TiCrBr6, sheet by PBEsol → net magnetic moment μ 0.5 Bohr magnetons per atom
triclinic WMoCuLi2O8 (space group No. 1) by PBE+U → net magnetic moment μ 0.1 Bohr magnetons per atom